DFT results

Task: estimate the r2SCAN result for the (100) facet of B19 PdTi (#51) (top layer PdTi, then PdTi).
Answer: outward relaxation of surface Pd atoms relative to the slab center 0.01 angstrom and outward relaxation of surface Ti atoms relative to the slab center -0.13 angstrom

Task: estimate the r2SCAN result for the (100) facet of AlPrPt (#62) (top layer Pr, then Al).
Answer: outward relaxation of surface Pr atoms relative to the slab center -0.15 angstrom

Q: What does r2SCAN give for the (0001) facet of BO3Rh (#167) (top layer a half-occupied layer of Rh, then BO3)?
A: The outward relaxation of surface Rh atoms relative to the slab center is -0.54 angstrom.

Task: estimate the r2SCAN+rVV10 result for the (210) surface of rock-salt PbTe (Fm-3m) (ending in PbTe over PbTe).
Answer: outward relaxation of surface Te atoms relative to the slab center 0.00 angstrom and outward relaxation of surface Pb atoms relative to the slab center -0.24 angstrom

Q: What does r2SCAN give for the (110) facet of FNaO4SZn (#15) (top layer O, then NaSO)?
A: The outward relaxation of surface O atoms relative to the slab center is -0.24 angstrom.

Q: What does r2SCAN give for the (001) facet of N2Se3Tb4 (#12) (top layer a half-occupied layer of Se, then Tb)?
A: The outward relaxation of surface Se atoms relative to the slab center is 0.03 angstrom.

Q: What does r2SCAN+U give for the (010) facet of Ag2O8P2V (#14) (top layer O, then Ag)?
A: The outward relaxation of surface O atoms relative to the slab center is -0.05 angstrom.

Task: estimate the r2SCAN result for the (010) surface of CdSiN2 (Pna21) (ending in N over CdSi).
Answer: outward relaxation of surface N atoms relative to the slab center 0.03 angstrom

Task: estimate the r2SCAN result for the (110) facet of Au2Ba8Pt (#12) (top layer Ba, then Ba and Au).
Answer: outward relaxation of surface Ba atoms relative to the slab center -0.20 angstrom

Task: estimate the r2SCAN+U result for the (11-20) surface of La2CoMnO6 (R-3) (ending in O over O and O).
Answer: outward relaxation of surface O atoms relative to the slab center -0.28 angstrom

Task: estimate the r2SCAN result for the (10-10) surface of BaIrAl9 (P63/mmc) (ending in half a plane of Ba over Al).
Answer: outward relaxation of surface Ba atoms relative to the slab center -0.14 angstrom

Q: What does r2SCAN+U give for the (001) surface of Zn2Fe(PO4)2·4H2O (P21/c) (ending in O (out of PO) over O, H, P (out of PO) and H)?
A: The outward relaxation of surface O atoms relative to the slab center is -0.11 angstrom.